First-principles data

| Formula | System | Theory | Remark | Binding energy E$_b$ of the nickel 2p3/2 level with respect to the vacuum level of the surface without adsorbates (calibrated to one measured line) [eV] |
|---|---|---|---|---|
| hydroxylated alpha-phase Al$_2$O$_3$ (0001) with 15.3 × 10¹⁴ bridging OH groups per cm² | Ni atom (in C3NiO3; bonded to 3 C, and to O of the surface) of the adsorbed product of the step Ni(CO)4 → Ni(CO)3* + CO, adsorbate coverage of 0.73 per nm² | r2SCAN ΔSCF on r2SCAN+rVV10 geometries | its lab check passed, but had no case like this; its calibration, in a metal, may not carry over; the product may have lower forms; less sure for a transition metal in a compound | 859.27 |